r2SCAN with a full core hole predicts that an O atom (neighbours Ga at 1.82 Å (which has 4 O), Zn at 1.95 Å (4 O), Zn at 1.98 Å (4 O), In at 2.48 Å (5 O)) in amorphous InGaZnO4 (defect-free, quenched sample 4, 1 eV broadening, energy scale calibrated to ZnO's measured peak) (remark: such values missed their lab check; a learned potential made the glass) has a photon energy at which the O K-edge absorption cross section first reaches 0.25 Mb of 532.25 eV, a spectral centroid Ec of the oxygen K-edge absorption in the range 528 to 548 eV of 538.61 eV, a photon energy of the 1st of 4 absorption maxima at the oxygen K edge of 535.8 eV, an O K-edge photoabsorption peak location (no. 2 of 4) of 538.4 eV, a photon energy at the 3rd of 4 O K-edge absorption maxima of 540.5 eV and a photon energy of the 4th of 4 absorption maxima at the oxygen K edge of 545.9 eV.